{"compound": "phosphorus migrating across the O–Si(IV)–O unit around site 113 (148° and 147° Si–O–Si bridges) in SiO2 glass with a single oxygen vacancy", "method": "HSE06", "E_f (relative to the atom in c-Si) [eV]": 3.20, "final-state energy relative to the initial state of the hop [eV]": -0.660, "migration barrier E_m [eV]": 0.98}